Simulation summary

2H-AlN, Mg_{Al}–B_{Al} pair, charge 0, spin 1/2, about Cs symmetry, nucleus: Mg with 4 N at 2.02 to 2.12 Å, part of the defect, 3.08 Å from the atom with the most spin by PBEsol on HSE06 geometries (remark: the isotropic part lacks core polarization) => isotropic hyperfine constant a(²⁵Mg) -0.08 MHz, axial component b of the ²⁵Mg hyperfine tensor (A∥ = A_iso + 2b) -0.09 MHz
alpha-cristobalite SiO2 (101) surface carrying 4.9 × 10¹⁴ single silanols/cm², band of the O-H stretch of OH bonded to Hf and Si (one mode per cell) at the reacting site before the step Hf-O-H* + GaMe3 → Hf-O-GaMe2* + CH4 (earlier: HfCl4 binds at O-H and loses Cl as HCl, then H2O replaces the grafted group's Cl with OH, releasing HCl (three times)), simulation cell of 1.6 nm² by r²SCAN+rVV10 (remark: such values missed their lab check in r2SCAN+rVV10) => harmonic normal-mode frequency 3693 cm⁻¹, Morse estimate of the anharmonic vibrational wave number 3501 cm⁻¹, harmonic frequency ω of the deuterated analog (D for H) 2688 cm⁻¹
wurtzite GaN in P63mc, no. 186, Zn_{Ga}–Mn_{Ga} pair, charge +1, spin 1, about Cs symmetry, nucleus: Ga with 4 N at 1.90 to 2.04 Å, 3.22 Å from the atom with the most spin, mean of 2 alike by r²SCAN on HSE06 geometries => e²qQ/h for ⁶⁹Ga 26.9 MHz, integrated spin magnetization in the atom's Voronoi volume 0.009 electrons
MoCl5* on N(CH3)2-precovered Si-terminated t-MoSi2(112) (3.2 N(CH3)2 per nm²), A = 1.24 nm² by rev-vdW-DF2 (remark: this method missed its lab check on clean surfaces; an adsorbed state may be short-lived) => weakening of adsorption relative to the clean surface (positive if weaker) 1.07 eV
a free-standing (-111) film of 6 cation layers cut from monoclinic (P21/c) ZrO2, bare, doped with 2 Nd for Zr and 1 O vacancy per 44 Å² cell, dopants in the second cation layer by one-shot HSE06 on r²SCAN+rVV10 orbitals and geometries (remark: the same calculation in r2SCAN+rVV10 missed its lab check; includes a move of the O vacancy to the surface) => segregation energy from the film center, negative if favorable -0.444 eV per Nd
H transfer from adsorbed CH3CH2OH to the surface, leaving adsorbed CH3CHOH, on Ru(0001) already bearing 1.9 MeCp ligands per square nanometer, A = 1.59 nm² by r²SCAN+rVV10//rev-vdW-DF2 (remark: the same calculation in rev-vdW-DF2 missed its lab check on clean surfaces' barriers) => activation barrier relative to the adsorbed reactant 0.93 eV, reverse activation energy relative to the separately adsorbed products 1.22 eV
six-coordinated surface site of ScF3(100), reaction Sc(NMe2)2* + F* + HNMe2(g) → Sc(NMe2)3* + HF(g) at a top Sc atom (originally bonded to 6 F), cell area 1.62 nm² by rev-vdW-DF2//r²SCAN+rVV10 (remark: not checked against measurements; a state may be metastable) => energy change on ligand uptake 2.04 eV
sphalerite-type CdTe, Al_{Cd} by HSE06 (remark: this method missed its lab check) => highest stable charge state 1 e, lower limit of the stable charge states 0.00 e